First-principles data

HSE06 predicts that the S_Se defect (site 2 of 3) in Pb6Se5Te (Pmmm, #47) (1 in 20) has a substitution energy of 0.17 eV.
HSE06 predicts that the Cd_Hg defect in wurtzite-stannite Ag2HgSnSe4 (1 in 4) (remark: doubtful: it includes the strain energy of another functional's geometry) has a substitution energy of -0.91 eV.
r²SCAN gives Ga substituting for Cd in AgCuCdSiTe4 (I-4) (1 in 5) (remark: doubtful) a substitution energy of 0.95 eV.
HSE06 predicts that the Mg_Ag defect in AgZn7Ga4 (P-3m1, #164) (1 in 4) has a substitution energy of -0.13 eV.
r2SCAN+rVV10 gives the La_Sr defect in SrSnSeTe (Pmm2, #25) (1 in 8) (remark: doubtful: it includes the strain energy of another functional's geometry) a substitution energy of 0.32 eV.
r²SCAN gives the Hf_V defect (6-fold site) in V7Ni6 (R-3m, #166) (1 in 28) a substitution energy of 0.79 eV.
HSE06 gives the Sb_Te defect in Rb2Cu2HfTe4 (C222, #21) (1 in 16) a substitution energy of 1.84 eV.
HSE06 predicts that the Bi_V defect in MgV2O4 (I4_1/amd, #141) (1 in 8) has a substitution energy of 6.18 eV.
rVV10 gives the S_O defect (next to 1 Se and 2 V) in H2VSeO5 (P-1, #2) (1 in 20) a substitution energy of 2.80 eV.
PET-OMat-S (machine-learned potential) gives the Cd_La defect in Ba2LaTaO6 (R-3, #148) (1 in 4) a substitution energy of 6.14 eV.
SevenNet-l3i5 (machine-learned potential) gives the N_O defect (site 2 of 3) in Bi3GaO6 (P2_1/c, #14) (1 in 24) a substitution energy of 3.90 eV.
PET-OMAD-S (machine-learned potential) gives the Ag_Ta defect in TaPd2 (Immm, #71) (1 in 9) a substitution energy of 1.39 eV.
r2SCAN+rVV10 gives the Fe_Zr defect in zirconium triselenide (ZrSe3) (P2_1/m, #11) (1 in 8) a substitution energy of 5.00 eV.
r²SCAN gives the Nb_Ta defect in Ba3Ta2O7 (I4/mmm, #139) (1 in 4) a substitution energy of 0.01 eV.
r²SCAN gives the Ag_Cu defect in Ba2CuO4 (I4/mmm, #139) (1 in 5) a substitution energy of 1.11 eV.
LDA gives the Sn_Ga defect (site 3 of 3) in ordered In0.5Ga0.5P (P-4m2, #115) (1 in 8) (remark: doubtful: it includes the strain energy of another functional's geometry) a substitution energy of 1.50 eV.
SCAN+rVV10 gives Pb substituting for In (10-fold site) in Ag4In5 (C2/m) (1 in 15) (remark: doubtful: it includes the strain energy of another functional's geometry) a substitution energy of 0.10 eV.
MACE-MPA-0 (machine-learned potential) predicts that the Zr_Y defect in YCu4 (Fmmm, #69) (1 in 6) has a substitution energy of 0.32 eV.
PET-MAD-S 1.6 (machine-learned potential) gives the In_Pd defect (site 1 of 5) in MgPd14Sb (P4/mmm, #123) (1 in 28) a substitution energy of -1.90 eV.
PBEsol predicts that the Zn_As defect (next to 2 Hf and 4 La) in La4HfAs5 (I4, #79) (1 in 15) has a substitution energy of 2.75 eV.
PET-OMat-S (machine-learned potential) predicts that the Hf_Mo defect in TaMoN (P4/nmm, #129) (1 in 8) has a substitution energy of 0.36 eV.
HSE06 predicts that Zn substituting for Mg in MgIn2GeN4 (I-42m) (1 in 4) has a substitution energy of 1.54 eV.
PBEsol predicts that the Ge_P defect (site 5 of 8) in ordered In0.875Ga0.125P (Cm, #8) (1 in 16) has a substitution energy of 1.32 eV.
HSE06 predicts that the As_Cu defect in stannite copper zinc tin selenide (1 in 10) (remark: doubtful) has a substitution energy of 3.70 eV.